Computed values

tetragonal ordered Cd0.5Zn0.5O (P-4m2) by HSE06 → volume 14.0 Å³/atom
W2Ir3B5 (Imm2) by r2SCAN+rVV10 → volume 10.6 Å³/atom